## CoTcCl6 (space group P-31m), neutral point defect H(i), 24-atom simulation cell
rVV10 results
highest spin magnetic moment among all atomic sites: 2.267 Bohr magnetons